Computed values

| compound | symmetry | method | formation energy [eV per atom] |
|---|---|---|---|
| Hf2Bi | C2/m | r²SCAN+rVV10 | -0.17 |